First-principles data

Crystal & Space group & Functional & Shear modulus [GPa] & Young's modulus of elasticity [GPa] \\
\hline
NiAu26HgTl14As4P24 & Pm & r²SCAN & 21 & 58 \\
ThNiGe$_2$ & Cmcm, orthorhombic & r²SCAN & 63 & 162 \\
Be$_3$ScN$_3$ & P6$_3$/mmc, hexagonal & r²SCAN & 176 & 414 \\
CsTi$_2$TaS$_6$ & P$\bar{6}$c2, hexagonal & r²SCAN & 17 & 44 \\
dicesium disulfide (Cs$_2$S$_2$) & Immm, orthorhombic & r2SCAN+rVV10 & 3 & 7 \\
LiMnTa$_2$O$_6$ & R3, rhombohedral & r²SCAN & 82 & 211 \\
InSe3 & P1 & r2SCAN+rVV10 & 9 & 24 \\
Rh$_2$HfSn & I4/mmm, tetragonal & r²SCAN & 73 & 195 \\
Hf$_2$(BO$_4$)(PO$_4$) & I$\bar{4}$, tetragonal & r²SCAN & 122 & 318 \\
Cu$_{15}$O$_8$ & R$\bar{3}$m, rhombohedral & r²SCAN & 7 & 19 \\
LiCa$_2$IBr$_2$ClF & P1, triclinic & r2SCAN+rVV10 & 7 & 17 \\
Zr2AlN & P63/mmc & r²SCAN & 104 & 254 \\